Simulation summary

Crystal & Symmetry & Functional & Remark & Result \\
\hline
Rb2GeBr2F4 & I4/mmm & r2SCAN+rVV10 & - & electrons per atom (filled shells, Br 4p) 5.5; band centre from the valence band top (filled shells, Br 4p) -0.48 eV; electrons per atom (filled shells, F 2p) 5.6; band centre from the valence band top (filled shells, F 2p) -3.12 eV \\
AgPtF6 & C2/c & r2SCAN & - & electron density of states mass 11 m_e; effective density of conduction states at 300 K 9.3e+20 per cm³; distance to the next conduction band of its spin 0.00 eV; hole mass 4.7 m_e; hole density of states mass 4.5 m_e; effective density of valence states at 300 K 2.4e+20 per cm³ \\
Au$_{4}$SnSb & C2/m & r2SCAN & - & reflectance (450 nm) 73 %; reflectance (550 nm) 79 %; reflectance (633 nm) 80 %; reflectance (650 nm) 80 % \\
Ti$_{3}$Ni$_{2}$Cu & Cmmm & r2SCAN & - & nearest neighbours (Ti–Ni) 2.46 Å; nearest neighbours (Ti–Cu) 2.60 Å \\
Sc$_{2}$CuGa & Fm$\bar{3}$m & r2SCAN & metallic, and in good metals electrons carry most of the heat & bulk over shear modulus 1.76; longitudinal sound speed 5.60 km/s; transverse sound speed 3.18 km/s; mean sound speed 3.54 km/s; Debye temperature 403 K; minimum lattice thermal conductivity 0.97 W/(m K) \\
Y$_{5}$MgRh$_{4}$ & P4/mmm & r2SCAN & - & interband ε2 (3 eV) 9.2; interband ε2 (5 eV) 9.0 \\
TeOF$_{2}$ & Pnna & HSE06 & - & calculated least direct gap 4.43 eV; calculated band gap with spin-orbit coupling 4.34 eV; calculated least direct gap with spin-orbit coupling 4.34 eV \\
La$_{2}$Au$_{3}$Zn$_{4}$In & P$\bar{4}$m2 & r2SCAN & - & mean Bader basin volume (La) 23.0 Å³; mean Bader basin volume (Au) 26.5 Å³; mean Bader basin volume (Zn) 15.9 Å³; mean Bader basin volume (In) 22.1 Å³ \\